monoclinic ZrO2 in P21/c, La on Zr's site next to a vacancy of O, charge -2, spin 1/2, on the O site with 3 Zr at a mean 2.09 Å, about C1 symmetry
functional: HSE06 hybrid DFT
sum of La atomic spin populations: 0.02 electrons
sum of O atomic spin populations: 0.31 electrons
sum of Zr atomic spin populations: 0.68 electrons

hexagonal La₂O₃ in P3̄m1, Zr-on-La substitution adjacent to a N-on-O substitution, net charge +3, electron spin 1/2, host O site with 4 bonds to La averaging 2.39 Å, symmetry close to C1
functional: r²SCAN on HSE06 geometries
sum of La atomic spin populations: 0.03 electrons
sum of N atomic spin populations: 0.66 electrons
sum of O atomic spin populations: 0.31 electrons
sum of Zr atomic spin populations: 0.00 electrons